Simulation summary

Task: estimate the hybrid DFT (HSE06) result for the (100) surface plane of lead mercury selenide PbHg4Se5 (space group Imm2, No. 44) (6.6 Å film).
Answer: E_vac − E_CBM 4.0 eV

Task: estimate the DFT-PBEsol result for the (010) surface of MgMnBi2S4Cl2 (space group C2/m) (5.7 Å film) (remark: not the ground state).
Answer: E_vac − E_CBM 4.3 eV

Task: estimate the HSE03 result for the (11-20) surface plane of sodium lithium copper fluoride NaLiCuF6 (space group P312, No. 149) (7.5 Å film) (remark: doubtful: this k-mesh is coarse for a metal).
Answer: E_vac − E_CBM 8.4 eV

Q: What does rev-vdW-DF2 give for a sheet of Mg2Al2Se5 (space group P-3m1) (1 layer)?
A: The E_vac − E_CBM is 3.8 eV.

Task: estimate the HSE12 result for a (100) slab of EuTiO3Cl (about 9 Å thick, with S for the outermost O).
Answer: E_vac − E_CBM 5.2 eV

Q: What does MS0 give for a two-dimensional structure of gold iodide AuI (space group C2/m, No. 12) (1 layer)?
A: The E_vac − E_CBM is 3.2 eV.

Task: estimate the DFT (r2SCAN) result for the (010) surface plane of indium gold arsenide InAuAs2 (space group C2/m, No. 12) (3.7 Å film).
Answer: E_vac − E_CBM 4.4 eV

Task: estimate the r2SCAN+rVV10 result for the (100) surface plane of CaMnOS (space group Cmc21, No. 36) (7.5 Å film) (remark: not the ground state; doubtful: the cells may differ in a second way, such as a distortion that only some of them made, so their differences needn't come from the stated change).
Answer: E_vac − E_CBM 2.3 eV

Q: What does HSE06@PBE give for the (001) surface of NaMgSb (space group P4/nmm) (7.6 Å film)?
A: The E_vac − E_CBM is 1.6 eV.

Task: estimate the HSEsol+SOC result for the (110) surface of Y4N2STe2 (space group C2/m) (11.1 Å film).
Answer: E_vac − E_CBM 3.0 eV

Q: What does DFT-PBEsol give for the (11-20) surface plane of CsClF6 (space group R-3m, No. 166) (11.4 Å film)?
A: The E_vac − E_CBM is 4.7 eV.

Task: estimate the DFT (LDA) result for the (001) surface plane of orthorhombic perovskite ZnGeO3 (10.0 Å film).
Answer: E_vac − E_CBM 5.7 eV